Task: estimate the DFT (PBEsol) result for a sheet of GaS (+1.5% biaxial strain in its plane).
Answer: CBM effective mass 0.20 mₑ

Q: What does DFT (PBEsol) give for KLaHf₂O₆ (Amm2, No. 38)?
A: The CBM effective mass is 0.68 mₑ.

Task: estimate the DFT (PBEsol) result for GaScO₃ (Cm, No. 8).
Answer: CBM effective mass 0.41 mₑ

Q: What does DFT (PBEsol) give for HfZr₂TiO₈ (Pm, No. 6) (+2.4% biaxial strain in the (001) plane) (remark: doubtful)?
A: The CBM effective mass is 3.17 mₑ.